According to r2SCAN+rVV10, Ba4Bi3 [I-43d] (remark: metallic, and in good metals electrons carry most of the heat) has an electronic thermal conductivity by Wiedemann Franz at 300 K (r2SCAN) of 3.6 W/(m K), a bulk over shear modulus of 2.02, a longitudinal sound speed of 2.67 km/s, a transverse sound speed of 1.46 km/s, a mean sound speed of 1.62 km/s, a Debye temperature of 139 K and a minimum lattice thermal conductivity of 0.26 W/(m K).

According to r2SCAN+rVV10, rhombohedral Bi2AsTe [R-3m, #166] (remark: metallic, and in good metals electrons carry most of the heat) has an electronic thermal conductivity by Wiedemann Franz at 300 K (PBEsol + spin-orbit coupling) of 26 W/(m K), a bulk over shear modulus of 4.33, a longitudinal sound speed of 3.05 km/s, a transverse sound speed of 1.28 km/s, a mean sound speed of 1.45 km/s, a Debye temperature of 139 K and a minimum lattice thermal conductivity of 0.33 W/(m K).

According to r²SCAN, orthorhombic Ta5W [Cmmm, #65] (remark: metallic, and in good metals electrons carry most of the heat) has an electronic thermal conductivity by Wiedemann Franz at 300 K of 45 W/(m K), a bulk over shear modulus of 3.18, a longitudinal sound speed of 4.25 km/s, a transverse sound speed of 2.00 km/s, a mean sound speed of 2.25 km/s, a Debye temperature of 258 K and a minimum lattice thermal conductivity of 0.68 W/(m K).

At the r²SCAN level, monoclinic Hf2Se3 [Cc, #9] (remark: metallic, and in good metals electrons carry most of the heat) shows an electronic thermal conductivity by Wiedemann Franz at 300 K (PBEsol) of 7.2 W/(m K), a bulk over shear modulus of 1.60, a longitudinal sound speed of 3.96 km/s, a transverse sound speed of 2.31 km/s, a mean sound speed of 2.56 km/s, a Debye temperature of 270 K and a minimum lattice thermal conductivity of 0.60 W/(m K).

At the r²SCAN level, cubic Pt3Cd [Pm-3m, #221] (remark: metallic, and in good metals electrons carry most of the heat) shows an electronic thermal conductivity by Wiedemann Franz at 300 K of 57 W/(m K), a bulk over shear modulus of 3.80, a longitudinal sound speed of 3.97 km/s, a transverse sound speed of 1.75 km/s, a mean sound speed of 1.98 km/s, a Debye temperature of 233 K and a minimum lattice thermal conductivity of 0.65 W/(m K).

At the r²SCAN level, trigonal Fe2Zn [P-3m1, #164] (remark: metallic, and in good metals electrons carry most of the heat) shows an electronic thermal conductivity by Wiedemann Franz at 300 K (PBEsol) of 88 W/(m K), a bulk over shear modulus of 2.31, a longitudinal sound speed of 5.31 km/s, a transverse sound speed of 2.79 km/s, a mean sound speed of 3.12 km/s, a Debye temperature of 404 K and a minimum lattice thermal conductivity of 1.2 W/(m K).

At the r²SCAN level, tetragonal YScAs [P4/nmm, #129] (remark: metallic, and in good metals electrons carry most of the heat) shows an electronic thermal conductivity by Wiedemann Franz at 300 K of 16 W/(m K), a bulk over shear modulus of 1.42, a longitudinal sound speed of 5.57 km/s, a transverse sound speed of 3.35 km/s, a mean sound speed of 3.71 km/s, a Debye temperature of 392 K and a minimum lattice thermal conductivity of 0.86 W/(m K).

At the r²SCAN level, orthorhombic WMoRhIr [Pmmm, #47] (remark: metallic, and in good metals electrons carry most of the heat) shows an electronic thermal conductivity by Wiedemann Franz at 300 K of 97 W/(m K), a bulk over shear modulus of 1.80, a longitudinal sound speed of 5.91 km/s, a transverse sound speed of 3.34 km/s, a mean sound speed of 3.71 km/s, a Debye temperature of 451 K and a minimum lattice thermal conductivity of 1.2 W/(m K).

According to r²SCAN, orthorhombic CaAg3Ga2 [Cmmm, #65] (remark: metallic, and in good metals electrons carry most of the heat) has an electronic thermal conductivity by Wiedemann Franz at 300 K of 42 W/(m K), a bulk over shear modulus of 2.29, a longitudinal sound speed of 4.10 km/s, a transverse sound speed of 2.15 km/s, a mean sound speed of 2.41 km/s, a Debye temperature of 266 K and a minimum lattice thermal conductivity of 0.65 W/(m K).

According to r²SCAN, tetragonal NbZn2Ga [P4/mmm, #123] (remark: metallic, and in good metals electrons carry most of the heat) has an electronic thermal conductivity by Wiedemann Franz at 300 K of 100 W/(m K), a bulk over shear modulus of 1.57, a longitudinal sound speed of 5.64 km/s, a transverse sound speed of 3.31 km/s, a mean sound speed of 3.67 km/s, a Debye temperature of 444 K and a minimum lattice thermal conductivity of 1.1 W/(m K).

According to r²SCAN, cubic MgRh2Ga [Fm-3m, #225] (remark: metallic, and in good metals electrons carry most of the heat) has an electronic thermal conductivity by Wiedemann Franz at 300 K of 210 W/(m K), a bulk over shear modulus of 1.89, a longitudinal sound speed of 5.77 km/s, a transverse sound speed of 3.21 km/s, a mean sound speed of 3.58 km/s, a Debye temperature of 443 K and a minimum lattice thermal conductivity of 1.2 W/(m K).

At the r2SCAN+rVV10 level, cubic BiPtTe [P213, #198] (remark: metallic, and in good metals electrons carry most of the heat) shows an electronic thermal conductivity by Wiedemann Franz at 300 K (r2SCAN) of 21 W/(m K), a bulk over shear modulus of 2.58, a longitudinal sound speed of 3.59 km/s, a transverse sound speed of 1.81 km/s, a mean sound speed of 2.03 km/s, a Debye temperature of 207 K and a minimum lattice thermal conductivity of 0.47 W/(m K).